First-principles data

crystal; symmetry; case; method; remark; result; experiment
WC-type NbN; -; -; r²SCAN; -; formation enthalpy -1.33 eV atom⁻¹; NbN (phase not stated): formation enthalpy -1.218 eV/atom (298 K)
Nb₂C; P3̄m1, trigonal; -; PBE; -; density of states N(E) averaged over approximately EF ± 0.2 eV 0.455 states/eV per atom; -
MnZn; Pm-3m; (110) surface, 12.5 Å film; PBEsol; -; "density of states N(E) averaged over approximately EF ± 0.2 eV 0.758 states/eV per atom; electron spin polarization in an energy window around EF -53.85 %; largest single-site spin moment (m_max) 3.346 μ_B"; -
A15 Nb3Ga; Pm-3n; Zr substituting for Nb, 1 in 24; MACE-MPA-0 (machine-learned potential); -; substitution energy -0.09 eV; -
HfZr2TiN4; Pmm2; neutral Zr vacancy (site 2 of 2), 32-atom cell; SCAN; -; density of states N(E) averaged over approximately EF ± 0.4 eV 0.340 states/eV per atom; -
tetragonal ZrOS; P4/nmm; -; PBE; -; computed energy band gap 0.79 eV; -
In₂AlPSb₂(010) surface; Imm2, orthorhombic; 4.4 Å slab; PBE; doubtful: it includes the strain energy of another functional's geometry; specific surface energy 0.37 J/m^2; -
tetragonal BiOBr; P4/nmm, tetragonal; two-dimensional (2D) nanosheet, 3L; PBEsol+D3; -; computed energy band gap 2.03 eV; bulk BiOBr (matlockite, P4/nmm): band gap 2.64 eV (indirect)
NbSSe; P6₃mc, hexagonal; -; PBE+D3(BJ); -; "a 3.361 Å; length of lattice vector c 11.90 Å; theoretical density 5.819 g/cm³; mean nearest-neighbor separation 2.506 Å; average layer-to-layer distance 5.949 Å"; -
HfTa2C3; P2/m; -; PET-OMat-S (machine-learned potential); -; "GH 190.3 GPa; VRH-averaged elastic modulus E 466.9 GPa; Voigt-Reuss-Hill Poisson ratio ν_VRH 0.227"; -
SnGeSe2; Pmc21; -; PET-OMat-S (machine-learned potential); doubtful: it includes the strain energy of another functional's geometry; formation enthalpy -0.32 eV atom⁻¹; -
Sb4SeTe5; Cm; sheet, 2 layers; PBE0@PBE; doubtful; IP 5.20 eV; -
CsCl-type CaTl; -; substitutional Hf impurity at the Ca site, with 12.5% hafnium; PBE; doubtful; density of states N(E) averaged over approximately EF ± 0.4 eV 0.597 states/eV per atom; -
FeCoPtNi; Pmmm, orthorhombic; biaxial ε∥ = -1% on (001) ≡ {001}_tet; PBE; -; "a 3.606 Å; b-axis lattice constant 3.627 Å; length of lattice vector c 3.773 Å"; -
HfTi₃NbN₅; Imm2, orthorhombic; -; r²SCAN; -; density of states N(E) averaged over approximately EF ± 0.4 eV 0.425 states/eV per atom; -
Sc₂In₂AlN₅(010) surface; Imm2, orthorhombic; 4.6 Å slab; PBE; -; "mean nearest-neighbor separation 2.177 Å; film thickness (nucleus to nucleus) 2.679 Å; shortest interatomic distance d_min 2.019 Å"; -
monoclinic ZrO₂(010) surface; P2₁/c, monoclinic; 5.2 Å slab; PBE0@PBE; -; electron affinity (EA) 1.03 eV; ZrO2 (phase not stated): electron affinity 2.5 eV
CdMgZn₂O₄; Pm, monoclinic; -; MACE-MPA-0 (machine-learned potential); -; average volume per atom 13.4 Å^3/atom; -
MgZnIn₄O₈; F4̄3m, cubic; -; r2SCAN+D4; -; static dielectric constant κ 9.6; -
RbKBrI; P4/mmm, tetragonal; -; PBE; -; "a 5.003 Å; length of lattice vector c 7.200 Å; theoretical density 3.053 g/cm³; mean nearest-neighbor separation 3.538 Å; shortest interatomic distance d_min 3.538 Å"; -
delta-HfN; -; neutral N vacancy, 32-atom host supercell, N-rich regime; r²SCAN; doubtful; defect formation energy 3.46 eV; -
IrPtPd₂Si₄; Pm, monoclinic; neutral Pd vacancy (next to 2 Pd, 2 Pt and 6 Si), 32 atoms/cell; PBEsol; -; density of states N(E) averaged over approximately EF ± 0.4 eV 0.234 states/eV per atom; -
wolframite InTaO₄(001) surface; -; 10.3 Å slab; SevenNet-0 (machine-learned potential); -; specific surface energy 1.13 J/m^2; -
ordered AlP₀.₄As₀.₆(112̄0) surface; R3m, rhombohedral; 6.0 Å slab; AM05; -; computed energy band gap 0.27 eV; -